La6Mg23Se (Fm-3m) by DFT-r2SCAN => lanthanum 5d occupation number per atom 2.8, barycentre of the filled part of the La 5d band referenced to the Fermi energy -1.35 eV, lanthanum 4f occupation number per atom 0.1, barycentre of the filled part of the La 4f band referenced to the Fermi energy -1.05 eV, selenium 4p occupation number per atom 4.4, barycentre of the filled part of the Se 4p band referenced to the Fermi energy -4.10 eV
Fr2 O7 Pu2 (C2/m) by DFT-r2SCAN => m(Pu) 1.74 μ_B
Al2 Au8 In1 (C2/m) by DFT-r2SCAN => Im ε_inter at ħω = 0.5 eV 104, Im ε_inter at ħω = 0.75 eV 59, Im ε_inter at ħω = 1 eV 48, Im ε_inter at ħω = 1.25 eV 36, Im ε_inter at ħω = 1.5 eV 26, Im ε_inter at ħω = 2 eV 16
Cs2 H2 Po1 (C2/c) by r²SCAN+rVV10 => magnitude of the H quadrupole coupling constant 0.214 MHz, highest nuclear quadrupole resonance frequency of hydrogen 0.161 MHz, main component V_zz of the EFG tensor at Po -1.59 ×10²¹ V/m², quadrupole asymmetry parameter for polonium 0.22
Ga3 Ir1 Ru2 Zr3 (P-62m) by DFT-r2SCAN => ⟨ε_2^inter⟩ (800–2500 nm) 35
NiPt12Cu3 (P4/mmm) by DFT-r2SCAN => D_calc 18.7 g/cm³
Sc3Ag (Immm) by DFT-r2SCAN => net magnetic moment μ 0.00 μ_B/atom
Ga1 I4 Li1 Tl2 (P2/m) by r²SCAN+rVV10 => ⟨V_Bader⟩(Li) 4.6 Å³, ⟨V_Bader⟩(Tl) 33.2 Å³, ⟨V_Bader⟩(Ga) 23.6 Å³, ⟨V_Bader⟩(I) 48.5 Å³
CH4LiN3 (P21/c) by r²SCAN+rVV10 => compression modulus 33 GPa
Hf1 O2 (Pbcn) by DFT-r2SCAN => m_e* along c 0.70 m_0, electron effective mass along a 1.1 m_0, m_e* along b 1.2 m_0
In1 Ir3 Sn4 Sr2 (P-4m2) by DFT-r2SCAN => volume 23.4 Å^3/atom
Rh3Zn2Sn (P4/mmm) by DFT-r2SCAN => minimum Rh–Zn interatomic distance 2.59 angstrom, minimum Rh–Sn interatomic distance 2.69 angstrom
CaMn2As2 (P-3m1) by DFT-r2SCAN => mean Bader charge on calcium atoms 1.45 e, mean Bader charge on manganese atoms 0.84 e, mean Bader charge on arsenic atoms -1.57 e
KSr2SbCl8 (P2/m) by r²SCAN+rVV10 => mean Bader charge on potassium atoms 0.86 e, mean Bader charge on strontium atoms 1.64 e, mean Bader charge on antimony atoms 1.74 e, mean Bader charge on chlorine atoms -0.74 e
Al1 As3 Pt7 Sr2 (I-4m2) by DFT-r2SCAN => plasma frequency 2.36 eV, rms Fermi velocity ⟨v_F²⟩^(1/2) 3.54 ×10⁵ m/s, ρ_0 × λ 33.0 ×10⁻¹⁶ Ω m², minimum plasma energy ħω_p 1.22 eV, ω_p,max 2.77 eV, resistivity × MFP along the best axis 24.1 ×10⁻¹⁶ Ω m²
Ac1 H3 O3 (P63/m) by DFT-r2SCAN => bulk-to-shear modulus ratio 2.88, longitudinal elastic wave velocity (v_l) 3.66 km s⁻¹, transverse acoustic velocity 1.78 km s⁻¹, mean acoustic wave velocity 2.00 km s⁻¹, T_D 266 K, minimum phonon thermal conductivity 0.80 W/(m·K)
La6P3TeSe2 (C2/m) by r²SCAN+rVV10 => minimum La–P interatomic distance 2.93 angstrom, minimum La–Se interatomic distance 3.12 angstrom, minimum La–Te interatomic distance 3.21 angstrom
Cu5 Ni2 Pt4 (P2/m) by DFT-r2SCAN => maximum ρλ over the transport axes 36.5 ×10⁻¹⁶ Ω m²
C12H15Cl2NO4 (P-1) by DFT-HSE06 => theoretical energy gap 4.84 eV
Cs2V4O9 (P42/m) by r²SCAN+U => energy above hull (E_hull) 0.0 meV per atom, D_calc 4.06 g/cm³
Ga1 V5 (Cmmm) by DFT-r2SCAN => volume 13.7 Å^3/atom
LiLaGe (P-62m) by DFT-r2SCAN => ⟨V_Bader⟩(Li) 4.0 Å³, ⟨V_Bader⟩(La) 25.5 Å³, ⟨V_Bader⟩(Ge) 42.2 Å³
Au2 Ca2 Mg1 (C2/m) by DFT-r2SCAN => density of states at the Fermi level 0.50 per eV per atom
Al1 Sc2 (I4/mmm) by DFT-r2SCAN => abs. cross section per particle volume (small sphere in water, 400–700 nm) 20 μm²/μm³, abs. cross section per particle volume (small sphere in water, 700–1350 nm) 5.8 μm²/μm³